A nanosheet of CoC4N2H4Cl2 in No. 65 (3 layers) was studied in rVV10, where its largest spin moment on one atom equals 0.878 μB.
Within DFT (PBEsol), the PtGdSi(1 1 0) surface in No. 109 (4.3 Å film) is found to have a mean distance to the nearest neighbour of 2.493 Å, a distance between the film's outermost nuclei of 4.015 Å and a shortest distance between two atoms of 2.309 Å.
Within DFT-LDA, a film with its surfaces parallel to the (10-10) planes of InTi3 (about 10 Å thick) (remark: doubtful: the cells may differ in a second way, such as a distortion that only some of them made, so their differences needn't come from the stated change) is found to have a work function of 4.37 eV.
Zn_In in InTi2Hf in No. 123 (1 in 8) was studied in rev-vdW-DF2 (remark: doubtful: it includes the strain energy of another functional's geometry), where its substitution energy equals 0.16 eV.
Within rev-vdW-DF2, Al2Au4ScCa in No. 166 is found to have a density of states within about 0.4 eV of the Fermi level of 0.409 states/eV per atom.
Within rVV10, WMoNbSe6 in No. 8 is found to have a volume of 21.7 Å³ per atom.
As_S^{0} (site 4 of 4) in PbCuAsS3 in No. 31 (24-atom cell) was studied in DFT (PBEsol) (remark: doubtful: the moment doesn't fit the electron count, so bands are partly filled on this k-mesh), where its net spin moment of the cell equals 0.550 μB and its largest spin moment on one atom equals 0.085 μB.
Within hybrid DFT (HSE06), the (100) surface of Cu2SnTe3 in Imm2 (4.3 Å film) is found to have a calculated band gap of 1.02 eV.
A film with its surfaces parallel to the (010) planes of CuPdSr3 (about 8 Å thick (on the ordered crystal's own axes), with Ca for the outermost Sr) was studied in DFT (PBEsol), where its mean distance to the nearest neighbour equals 2.744 Å, its height between the outermost atoms equals 6.012 Å and its distance from a replaced site to the nearest atom of the rest of the film equals 2.821 Å.
Vac_Ti^{0} (site 2 of 2) in Mo2Ti3WC6 in No. 12 (36-atom cell) was studied in hybrid DFT (HSE06), where its density of states within about 0.4 eV of the Fermi level equals 0.236 states/eV per atom.
Within DFT (PBEsol), Pt_Pd in PdLa2As2 in No. 194 (1 in 6) is found to have a density of states within about 0.4 eV of the Fermi level of 0.267 states/eV per atom.
the ZrGeO4(0 1 0) surface in No. 14 (9.3 Å film) was studied in DFT (r2SCAN), where its ionization potential equals 7.91 eV.
Vac_H^{0} in Ca2AsH in No. 63 (32-atom cell) was studied in DFT (r2SCAN), where its net spin moment of the cell equals 1 μB and its largest spin moment on one atom equals 0.039 μB.
InAgMgCaSe4 in No. 82 was studied in N12, where its bulk modulus equals 43 GPa.
Within hybrid DFT (HSE06), MnBa2Si3 in No. 69 is found to have a calculated band gap of 0.00 eV.
A nanosheet of Mo2TiS3Se3 in No. 8 (2 layers) was studied in HSE06+D3, where its mean distance to the nearest neighbour equals 2.414 Å, its height between the outermost atoms equals 9.758 Å and its mean spacing of the layers equals 6.343 Å.
Ag_i^{0} in ZnAgSr2 in No. 123 (32-atom cell) was studied in HISS, where its density of states within about 0.4 eV of the Fermi level equals 0.598 states/eV per atom.
Within DFT-LDA, CuIrS2 in P21/m (remark: doubtful) is found to have a hole mass (harmonic mean over directions) of 0.765 m_e.
Within DFT (PBEsol), Vac_Se^{0} (next to 1 Cd, 1 Hg and 2 Zn) in Zn2HgCd3Se6 in No. 8 (36-atom cell) is found to have a calculated widest gap near the Fermi level of 0.969 eV and a calculated gap between filled and empty levels of 0.969 eV.
Within PBEsol+DMFT, Ta_Zr (next to 6 Cu and 6 P) in Cu2Fe2Zr3P4 in No. 164 (1 in 9) is found to have a largest lasting moment of a d shell in the paramagnet of 0.319 μB and a largest instantaneous moment of a d shell of 1.734 μB.
Within DFT-LDA, the SnAgMg(1 1 0) surface in No. 216 (13.7 Å film) is found to have a work function of 4.48 eV.
the LaK3Br6(11-20) surface in No. 148 (4.1 Å film) was studied in DFT (r2SCAN), where its electron affinity equals 3.30 eV.
A neutral In-on-Ca antisite in Ba4CaInAl5 in P-6m2 (44-atom cell) was studied in r2SCAN+SOC, where its density of states within about 0.4 eV of the Fermi level equals 0.504 states/eV per atom.
Within PET-OMat-S (machine-learned potential), A15 W3Si in No. 223 is found to have a formation energy of -0.05 eV per atom.
Cu_i^{0} in VBaKF6 in No. 156 (27-atom cell, from the pure elements) was studied in DFT-LDA (remark: doubtful: it includes the strain energy of another functional's geometry), where its formation energy equals 3.21 eV.
Sc6As2Se3S in C2 was studied in DFT (r2SCAN), where its formation energy equals -1.85 eV per atom.
Within TPSSh, Zr2N2O in No. 139 is found to have a calculated band gap of 2.40 eV.
Within hybrid DFT (HSE06), the AgAuCaSr(1 1 0) surface in No. 216 (10.5 Å film) (remark: doubtful: it includes the strain energy of another functional's geometry) is found to have a surface energy of 0.47 J/m².
Ta_Ti in γ-AlTi (1 in 16) was studied in r2SCAN+SOC (remark: doubtful: it includes the strain energy of another functional's geometry), where its substitution energy equals 0.25 eV.
Within hybrid DFT (HSE06), the (100) surface of SrRh2As2 in I4/mmm (6.0 Å film) is found to have a density of states within about 0.2 eV of the Fermi level of 0.489 states/eV per atom.
Within hybrid DFT (HSE06), the Al5Ni4Rh(1 1 0) surface in No. 123 (8.2 Å film) is found to have a calculated band gap of 0.00 eV.
The (11-20) surface of PbAl2ZrO6 in P-3m1 (5.2 Å film) was studied in WC, where its calculated band gap equals 1.57 eV.